First-principles data

r2SCAN+rVV10 run on Pm3̄m TiRu(110) deposited on C2/m SrBi₂O₄(100) finished: shortest interatomic distance across the interface = 1.87 Å, interface dipole (ID) = 2.62 eV
r2SCAN+rVV10 run on Fm3̄m nickel(100) deposited on Pnma calcium titanate (010) finished: shortest interatomic distance across the interface = 1.90 Å, interface dipole (ID) = 0.822 eV
r2SCAN+rVV10 run on Pm-3m NiAl(111) on C2/c Y2SiO5(10-1) finished: shortest interatomic distance across the interface = 1.81 Å, interface dipole (ID) = 0.843 eV
r2SCAN+rVV10 run on Pnma Pd₃B(001) deposited on I222 Ag₂BaSnSe₄(100) finished: shortest interatomic distance across the interface = 2.43 Å, interface dipole (ID) = 0.0525 eV
r2SCAN+rVV10 run on Pnma strontium hafnate (001) deposited on Pn3̄m cuprous oxide (110) finished: shortest interatomic distance across the interface = 1.79 Å
r2SCAN+rVV10 run on Fm-3m Ni(100) on R3c LiNbO3(11-20) finished: shortest interatomic distance across the interface = 1.89 Å
r2SCAN+rVV10 run on I4/mmm titanium trialuminide (101) deposited on R3̄m boron(112̄0) finished: shortest interatomic distance across the interface = 2.13 Å, interface dipole (ID) = 0.900 eV
r2SCAN+rVV10 run on Pm3̄m CuAu₃(100) deposited on I4̄2d CuBS₂(110) finished: shortest interatomic distance across the interface = 2.11 Å, interface dipole (ID) = 0.152 eV